First-principles data

Within optB88-vdW, Pt2Nb (Immm) (remark: without LO-TO splitting) is found to have a highest phonon wavenumber at q = 0 (without LO–TO splitting) of 187 1/cm.

BeMg3TeS3 (R3m) was studied in HSE12 (remark: without LO-TO splitting), where its highest phonon wavenumber at q = 0 (without LO–TO splitting) equals 485 1/cm.

Within PET-OMat-S (machine-learned potential), FePTe (P2_1/c) (remark: without LO-TO splitting) is found to have a highest phonon wavenumber at q = 0 (without LO–TO splitting) of 432 1/cm.

In2CaO4 (Cmcm) was studied in r2SCAN+D3(BJ)-ATM (remark: without LO-TO splitting), where its highest phonon wavenumber at q = 0 (without LO–TO splitting) equals 639 1/cm.

Within DFT-r2SCAN, AuTa (P4/nmm) (under uniaxial strain of +2.4% in the [100] direction) (remark: without LO-TO splitting) is found to have a highest phonon wavenumber at q = 0 (without LO–TO splitting) of 182 1/cm.

Within DFT-PBEsol, BiLi4RbCsSb (Pmm2) (at 4 GPa) (remark: without LO-TO splitting) is found to have a highest phonon wavenumber at q = 0 (without LO–TO splitting) of 437 1/cm.

Ga2NbTi (P4/mmm) was studied in DFT-PBEsol (remark: without LO-TO splitting), where its highest phonon wavenumber at q = 0 (without LO–TO splitting) equals 299 1/cm.

Within DFT-r2SCAN, Mg3Zn3S4Te2 (P3m1) (remark: without LO-TO splitting) is found to have a highest phonon wavenumber at q = 0 (without LO–TO splitting) of 403 1/cm.

AlZnBO4 (I-4) (at 8 GPa) was studied in DFT-PBEsol (remark: without LO-TO splitting), where its highest phonon wavenumber at q = 0 (without LO–TO splitting) equals 978 1/cm.

Within DFT-HSE06, AuPtIrTi (Pmmm) (remark: without LO-TO splitting) is found to have a highest phonon wavenumber at q = 0 (without LO–TO splitting) of 199 1/cm.

rock-salt ZrN (Fm-3m) ((111)-plane biaxial strain: -1.6%) was studied in DFT-PBEsol (remark: without LO-TO splitting), where its highest phonon wavenumber at q = 0 (without LO–TO splitting) equals 518 1/cm.

CdP4 (P21/c) was studied in DFT-PBEsol (remark: without LO-TO splitting), where its highest phonon wavenumber at q = 0 (without LO–TO splitting) equals 469 1/cm.

Within DFT-PBEsol, Ga2AlNAs2 (I-4m2) (at 10 GPa) (remark: without LO-TO splitting) is found to have a highest phonon wavenumber at q = 0 (without LO–TO splitting) of 498 1/cm.

ordered ZnS0.5Se0.5 (I-42d) ((110)-plane biaxial strain: -0.5%) was studied in DFT-HSE06 (remark: without LO-TO splitting), where its highest phonon wavenumber at q = 0 (without LO–TO splitting) equals 310 1/cm.

BaGeTeO6 (P-6c2) was studied in SevenNet-l3i5 (machine-learned potential) (remark: without LO-TO splitting), where its highest phonon wavenumber at q = 0 (without LO–TO splitting) equals 690 1/cm.

Within SevenNet-0 (machine-learned potential), Ni2ScGe2 (I4/mmm) (remark: without LO-TO splitting) is found to have a highest phonon wavenumber at q = 0 (without LO–TO splitting) of 262 1/cm.

Within DFT-PBEsol, half-Heusler RuTaSb (remark: without LO-TO splitting) is found to have a highest phonon wavenumber at q = 0 (without LO–TO splitting) of 235 1/cm.

BiAcNa2Se4 (P2/m) was studied in DFT-PBEsol (remark: without LO-TO splitting), where its highest phonon wavenumber at q = 0 (without LO–TO splitting) equals 166 1/cm.

NbTaCd4N6 (C2) was studied in DFT-PBEsol (remark: without LO-TO splitting), where its highest phonon wavenumber at q = 0 (without LO–TO splitting) equals 759 1/cm.

Sr2OBrI (C2/m) was studied in DFT-PBEsol (remark: without LO-TO splitting), where its highest phonon wavenumber at q = 0 (without LO–TO splitting) equals 458 1/cm.

Ba2As (I4/mmm) ((100)-plane biaxial strain: +1.5%) was studied in MACE-MPA-0 (machine-learned potential) (remark: without LO-TO splitting), where its highest phonon wavenumber at q = 0 (without LO–TO splitting) equals 109 1/cm.

Mg2HgZn2O5 (R3m) was studied in DFT-PBEsol (remark: without LO-TO splitting), where its highest phonon wavenumber at q = 0 (without LO–TO splitting) equals 594 1/cm.

Al6Ga3ZrHf2 (Fmmm) (at 4 GPa) was studied in DFT-r2SCAN (remark: without LO-TO splitting), where its highest phonon wavenumber at q = 0 (without LO–TO splitting) equals 359 1/cm.

Within DFT-PBEsol, BaNiIn (P-6m2) (remark: without LO-TO splitting) is found to have a highest phonon wavenumber at q = 0 (without LO–TO splitting) of 182 1/cm.